Computed values

r2SCAN gives the (100) surface plane of NbSiAs in P4/nmm (8.7 Å thin film) a surface energy of 1.98 J/m2.